Simulation summary

Task: estimate the ωB97M-V//ωB97X-D3(BJ) result for gaseous IrHF (name: fluorohydridoiridium) (remark: a ground state's spin is unsure).
Answer: electronic energy of the quartet relative to the doublet 0.12 eV

Q: What does r²SCAN give for P6_3mc GaN with a substitutional Cd_Ga concentration of 9.2×10²⁰ cm⁻³ (2.08% of Ga sites) (periodic array of neutral dopants, at the undoped r2SCAN lattice, no spin-orbit coupling) (remark: not checked against measurements)?
A: The spectral weight kept by the unfolded band (at the Fermi surface) is 63 %, the share of the band on Cd (at the Fermi surface) is 6.2 % and the share of the band on the replaced atom before doping (at the Fermi surface) is 0.5 %.

Task: estimate the ωB97M-V//ωB97X-D3(BJ) result for gaseous PCl(NEt2) (name: chloro(diethylamido)phosphorus) (remark: not checked against measurements).
Answer: adiabatic electron affinity 1.28 eV

Q: What does harmonic transition-state theory on optB88-vdW//rev-vdW-DF2 give for the reaction Rh(cod)(Cp)* + O* → Rh(cod)* + cyclo[CH(O)CHCHCHCH]* on Rh(111) precovered with 5.1 O per nm² (1.57 nm² cell, cod: 1,5-cyclooctadiene) (remark: the same calculation in rev-vdW-DF2 missed its lab check on clean surfaces' barriers; the path may rise further; only an estimate, as no saddle converged; may be too fast, as any rise to the separated fragments isn't counted)?
A: The log10 of the forward rate constant in s⁻¹ (200 °C, per site at unit coverages) is 0.1, the log10 of the forward rate constant in s⁻¹ (300 °C, per site at unit coverages) is 2.2 and the log10 of the forward rate constant in s⁻¹ (400 °C, per site at unit coverages) is 3.7.

Task: estimate the HSE06 on r2SCAN geometries result for an O atom (neighbours Ga at 1.93 Å (which has 5 O), Ga at 1.97 Å (4 O), Ga at 1.99 Å (5 O); 2.79 Å from the defect) at an O vacancy (charge +1; the missing O was bonded to 3 Ga; nearest metals Ga at 1.7 Å, Ga at 1.9 Å, Ga at 2.5 Å, Ga at 3.0 Å and Ga at 3.5 Å) in amorphous form of Ga$_2$O$_3$ (remark: a learned potential made the glass; this form is never the stable one in HSE06).
Answer: net s spin on the atom (in its PAW sphere) 0.006 electrons and net p spin on the atom (in its PAW sphere) 0.051 electrons

Task: estimate the transition-state theory on optB88-vdW//r2SCAN+rVV10 result for the reaction O-H* + Ru(tmm)(CO)3 → O-Ru(CO)3(tmm·H)* (Ru(tmm)(CO)3 = tricarbonyl(trimethylenemethane)ruthenium) at a full inhibitor layer of butyl(dimethylamino)dimethylsilane (bound by SiMe2(nBu)(NMe2) + H* → SiC6H15* + C2H7N; 2.1 per nm²), less one molecule per cell, on a-SiO$_2$ with a surface OH coverage of 4.1 per nm² (1.45 nm² cell, gas at 10 Pa) (remark: not checked against measurements; from a constrained structure, not a true saddle; one patch of a glass that a learned potential made; the product can fall back, so it assumes a further step that takes 1 s; the slab has a lower form; with estimated vibrations).
Answer: log10 of the net rate per site in s⁻¹, ignoring competing reactions (150 °C) -5.9, log10 of the net rate per site in s⁻¹, ignoring competing reactions (250 °C) -7.0 and log10 of the net rate per site in s⁻¹, ignoring competing reactions (350 °C) -8.2

Task: estimate the LDA result for P21/c-phase Hf$_{0.5}$Zr$_{0.5}$O$_2$ with 6.25% of cation sites Y, 6.25% of cation sites Sc and 3.12% of O sites vacant to compensate charge (stress-free, one quasi-random Hf14Zr14Y2Sc2O62 cell).
Answer: mean static permittivity (at fixed strain) 17.7, lowest principal static permittivity (at fixed strain) 15.1, middle principal static permittivity (at fixed strain) 18.2 and highest principal static permittivity (at fixed strain) 19.9

Q: What does transition-state theory on r2SCAN+rVV10 give for the reaction Ge-H* + HfCl4 → Ge-HfCl3* + HCl on Si0.5Ge0.5(100)-(2×1), with one H on each dimer atom (1.22 nm² cell, gas at 10 Pa) (remark: this method missed its lab check on sticking probabilities; one random arrangement of the alloy; with estimated vibrations)?
A: The log10 of the prefactor of the reaction from the adsorbed state in s⁻¹ (250 °C) is 13.1 and the log10 of the rate constant of the reaction from the adsorbed state in s⁻¹ (250 °C) is -0.6.

Task: estimate the rev-vdW-DF2//r2SCAN+rVV10 result for the reaction O-MoCl4* + H2O → O-MoCl3(OH)* + HCl (co-reactant's ligand exchange; following O-H* + MoCl5 → O-MoCl4* + HCl; the grafted Mo is bonded to one O of the surface) on hydroxyl-terminated α-Al$_2$O$_3$(0001), 15.3 bridging OH per nm² (1.37 nm² cell) (remark: not checked against measurements).
Answer: adsorption energy before reaction (negative if bound) -0.69 eV, reaction energy (from the separated reactants to the separated products) 0.26 eV, reaction energy (from the separated reactants to the adsorbed products, before desorption) -0.27 eV and desorption energy of the gaseous product 0.53 eV

Q: What does r²SCAN give for a Zn atom (bonded to 4 O; 3.75 Å from the defect) at interstitial H (charge -1; as H on metal; nearest metals Ga at 1.7 Å, Zn at 1.7 Å, Zn at 3.4 Å, In at 3.6 Å and Zn at 3.6 Å) in low-density amorphous InGaZnO$_4$ (4.75 g/cm³) (remark: not checked against measurements; a learned potential made the glass; usually not the lowest form at this charge; without the cell's charged background, about 0.2 eV higher per unit of positive charge; with the core hole its sign may differ)?
A: The initial-state Zn 1s binding-energy shift (relative to its element's mean in the defect-free film) is -0.60 eV and the initial-state Zn 1s binding-energy shift (relative to the same atom without the defect) is -0.10 eV.

Task: estimate the one-shot HSE06 on r2SCAN+rVV10 orbitals and geometries result for a vacuum-separated Hf$_{0.5}$Zr$_{0.5}$O$_2$ (011) slab containing 8 cation planes and constructed from the non-centrosymmetric orthorhombic structure (space group Pca2_1) (polar axis c, Hf and Zr in alternate planes, with 1 × (O replaced by N on the positive face and H⁺ added on the negative face) per 37 Å² cell) (remark: not checked against measurements; rough, as the bare film leaves this phase).
Answer: energy change from the bare film (per pair of charges put on the faces, taking up NH3 and giving off H2O, negative if favorable) 2.296 eV

Q: What does r2SCAN+rVV10 give for imidazole adsorbed on bare Ru(0001) (coverage 0.99 per nm², intact)?
A: The shortest bond from adsorbate C to surface Ru is 2.16 Å, the shortest bond from adsorbate N to surface Ru is 2.14 Å, the largest change in C-N bond length on adsorption is 0.088 Å, the largest change in C-C bond length on adsorption is 0.065 Å and the largest change in N-H bond length on adsorption is 0.010 Å.

Task: estimate the HSE06 on r2SCAN+rVV10 geometries result for a bilayer of α-In2Se3-type In2S3 (fourfold side down) in AbBcA CaAbC stacking (sites lettered from the bottom, anions in capitals) (remark: not checked against measurements; a layer's own planes slip at some shifts, so it may keep its form only by symmetry).
Answer: theoretical band gap 0.41 eV

Q: What does CCSD(T)//ωB97X-D3(BJ) give for the gas-phase dissociative ionization e⁻ + TiBr2 → TiBr + Br⁺ + 2 e⁻ (remark: not checked against measurements)?
A: The thermochemical threshold energy at 0 K is 16.17 eV.

Q: What does PBEsol on r2SCAN geometries give for a Zn dopant on a Si site in TiSi$_2$ (space group Fddd, No. 70) (rich limits set by the pure elements or spontaneous vacancies, ignoring other compounds) (remark: not checked against measurements)?
A: The solution energy (Ti-rich, Zn from bulk Zn) is 0.30 eV and the solution energy (Si-rich, Zn from bulk Zn) is 1.30 eV.

Task: estimate the rev-vdW-DF2//r2SCAN+rVV10 result for an inhibitor layer of hexanethiol (bound by HexSH → C6H13S* + H*, opening a bond of the surface) on amorphous Si$_3$N$_4$, surface groups: 4.3 NH$_2$/nm² + 4.3 NH/nm² (1.16 nm² cell) (remark: r2SCAN+rVV10 missed its lab check on layers' densities and losses; one patch of a glass that a learned potential made; sensitive to the site; the slab has a lower form; this layer may not form).
Answer: reaction energy per added molecule (from 0 to 0.9 per nm²) -1.46 eV, reaction energy per added molecule (from 0.9 to 1.7 per nm²) -1.01 eV, reaction energy per added molecule (from 1.7 to 2.6 per nm²) -0.63 eV and reaction energy per added molecule (from 2.6 to 3.4 per nm²) -0.08 eV

Task: estimate the HSE06 on r2SCAN geometries result for an O atom (bonded to 2 In, 1 Ga and 1 Zn; 3.52 Å from the defect) at an O vacancy (charge +2; the missing O was bonded to 2 In, 1 Ga and 1 Zn; nearest metals Zn at 1.9 Å, In at 2.3 Å, In at 2.5 Å, Ga at 2.5 Å and Ga at 3.6 Å) in amorphous In-Ga-Zn oxide (In:Ga:Zn = 10:1:1) (remark: such values missed their lab check; a learned potential made the glass).
Answer: quadrupole coupling C_Q of ¹⁷O 2.99 MHz

Task: estimate the r²SCAN result for Si substituting for Al at the Σ9 (221)[1-10] symmetric tilt grain boundary in CsCl-type RuAl (3.75 solute atoms per nm²).
Answer: shortest Si-Ru distance 2.26 Å, shortest Si-Al distance 2.74 Å, Bader charge of the Si solute 0.71 e and expansion normal to the boundary, relative to the clean one -0.04 Å

Q: What does r2SCAN+rVV10//rev-vdW-DF2 give for the reaction Ir(acac)(CO)2* → Ir(CH3C(O)CC(CH3)O)(CO)2* + H* on Ir(111) precovered with 6.2 CH3 per nm² (1.61 nm² cell, acac: acetylacetonate) (remark: the same calculation in rev-vdW-DF2 missed its lab check on clean surfaces' barriers; the barrier may be too high, as the path starts above the reactants' lowest state)?
A: The activation barrier from the adsorbed reactant is 1.76 eV, the energy of the transition state relative to the gas-phase reactant is -0.60 eV and the energy of the transition state less that on the clean surface, both relative to the gas is 1.98 eV.

Task: estimate the RPBE on r2SCAN geometries result for Si interstitial migration in Ta (space group P4$_2$/mnm, No. 136) (remark: the same calculation in r2SCAN missed its lab check).
Answer: energy of the highest saddle above the substitutional guest 3.40 eV

Q: What does ωB97M-V/SMD//B3LYP-D4 give for the first intermediate in the aqueous cleavage of the Si-O bond of SiF3-OSi(NH2)3 (a cluster model of silicon oxynitride) by HF (3 further explicit waters, etchant at 1 mol/L, associative path; at this point: adduct)?
A: The Si-O Wiberg bond order (bond to the leaving group) is 0.69, the intrinsic atomic orbital charge on the central Si is 2.04 e and the intrinsic atomic orbital charge on the leaving O is -1.02 e.

Q: What does LDA give for a rutile cell of 8 TiO$_2$ formula units in which zirconium replaces 1 of the titanium atoms ((110) film clamped to the lattice of MoO2, space group Cm, the ideal rutile cell's axes a ≤ b, single domain at 0 K and fixed strain) (remark: the same calculation in r2SCAN+rVV10 missed its lab check; for one orientation of the dopants; the cell is polar, so this may be a frozen ferroelectric's response; undoped rutile TiO2 comes out much too soft)?
A: The permittivity between fields of ±1 MV/cm (normal to the film) is 67.6, the polarization induced by 1 MV/cm (normal to the film) is 5.90 μC/cm² and the energy density stored at 1 MV/cm (normal to the film) is 2.91 J/cm³.

Task: estimate the r2SCAN+rVV10 result for the reaction N-H* + MoO2Cl2 → N-MoO2Cl* + HCl (first ligand exchange) on TiN(111), with a full layer of NH in the places of the next N (0.93 nm² cell) (remark: the path was followed in a higher electronic state).
Answer: zero-point correction to the adsorption energy before reaction -0.01 eV

Q: What does r²SCAN give for one Mo interstitial in phosphorus-doped silica glass with one P per eight Si (Fermi level at mid-gap) (remark: not checked against measurements; the glass is a bond-switching model; no lower charge was tried)?
A: The most stable charge state is 0.00 e.

Q: What does LDA give for P21/c-phase ZrO$_2$ with 6.25% of cation sites Al, 6.25% of cation sites Ga and 3.12% of O sites vacant to compensate charge (stress-free, one quasi-random Zr28Al2Ga2O62 cell) (remark: not checked against measurements)?
A: The mean optical permittivity is 5.08.

Task: estimate the optB88-vdW//r2SCAN+rVV10 result for the reaction MoCl5 → MoCl4* + Cl* at a full inhibitor layer of butyltrihydroxysilane (bound by Si(nBu)(OH)3 → SiC4H11O3* + ½ H2; 5.4 per nm²) on pristine W(110) (1.48 nm² cell) (remark: not checked against measurements; from a constrained structure, not a true saddle; the adsorbed precursor is ionized, so this holds only at about one per cell; the inhibitors move aside, over an unknown barrier).
Answer: activation barrier (from the adsorbed state) 5.84 eV

Task: estimate the r²SCAN result for layered hexagonal GaN (layers constrained to be planar) with 16.7% of the cations replaced by Sc atoms that fill adjacent basal planes one after another (stress-free, Ga40Sc8N48 cell) (remark: not checked against measurements).
Answer: energy relative to the wurtzite phase 370.7 meV per formula unit

Task: estimate the DD-PBE0 on r2SCAN geometries result for an extra Ga atom in hydrogenated amorphous silicon, with 10% H (charge +1, mean over cells) (remark: not checked against measurements; a learned potential made the glass; a saddle is unconfirmed; an electronic state is unsure; may be too low, as a lower state was found).
Answer: barrier to migrate 10 Å from its lowest site 2.14 eV

Q: What does HISS + transition-state theory with a kT/h prefactor give for vacant O site near the boundary between non-crystalline Al$_2$O$_3$ and non-crystalline InGaZnO$_4$ (1.4 Å into the amorphous Al2O3 from interface 2, total charge 0, reaction: the O vacancy + H2 → 2 H on its cations) (remark: one path at one site in one model; not checked against measurements)?
A: The log10 of the zero-point-corrected forward rate per second (at 125 °C) is -3.9, the log10 of the zero-point-corrected forward rate per second (at 400 °C) is 3.2, the log10 of the zero-point-corrected reverse rate per second (at 125 °C) is -14.7 and the log10 of the zero-point-corrected reverse rate per second (at 400 °C) is -3.2.

Task: estimate the r²SCAN result for heavily doped GaAs (F-43m) with 3.7% substitution of Ga by Cd ([Cd] = 8.1×10²⁰ cm⁻³) (periodic array of neutral dopants, at the undoped r2SCAN lattice, no spin-orbit coupling) (remark: not checked against measurements).
Answer: energy of the conduction valley at L relative to the band edge (undoped host) 0.410 eV and change on doping in the energy of the conduction valley at L relative to the band edge 0.015 eV

Q: What does rev-vdW-DF2//r2SCAN+rVV10 give for adsorbed Cl$_2$ on unpassivated Si(100) with a p(2×2) buckled-dimer reconstruction (coverage 0.85 per nm², reacted: split into 2 × Cl (on Si), 1 Cl-Cl bond opened) (remark: the same calculation in r2SCAN+rVV10 missed its lab check)?
A: The reactive adsorption energy from the gas (negative if exothermic) is -5.21 eV.

Q: What does rev-vdW-DF2 give for the reaction Ti(CH3CH(CH3)O)4(g) + 3 AlH3(N(CH3)3)(g) → Al3Ti(s) + 3 N(CH3)3(g) + 4 CH3C(CH3)O(g) + 13/2 H2(g) (remark: this method missed its lab check, putting depositions too far uphill)?
A: The electronic reaction energy is 5.67 eV, the reaction free energy with each gas at 1 bar (200 °C) is -1.42 eV, the reaction free energy with each gas at 1 bar (300 °C) is -2.71 eV and the reaction free energy with each gas at 1 bar (400 °C) is -4.01 eV.